We ran DFT-PBEsol on the Hf-Zr-Zn-Ga compound HfZrZn<sub>2</sub>Ga<sub>4</sub> (space group I4/mmm, #139) (biaxial ε<sub>∥</sub> = +0.5%, (110) plane) and found that its DOS within ~0.2 eV of E<sub>F</sub> is 0.261 states/eV per atom, its elastic strain energy is 0.570 meV per atom and its mean in-plane stress (negative in compression) is 1.204 GPa.
We ran DFT-PBEsol on SrCaFe2O4 (space group I4/mmm) and found that its E<sub>f</sub> is -2.05 eV atom⁻¹.
When the Fe-Ni compound Fe<sub>2</sub>Ni (space group P-3m1, #164) (biaxial ε<sub>∥</sub> = -2%, (11-20) plane) is calculated with DFT-PBEsol, the unit-cell parameter a is 3.914 Å, the c-axis lattice parameter is 2.368 Å, the mass density is 8.868 g cm⁻³, the average distance from each atom to its closest neighbor is 2.353 Å, the shortest Fe–neighbor distance in the first coordination shell is 2.345 Å and the longest center-to-vertex distance in the Fe coordination polyhedron is 2.446 Å.
When GdPtPO (space group P4/nmm, #129) is calculated with hybrid DFT (HSE06), the magnetization M is 1.75 μ_B/atom.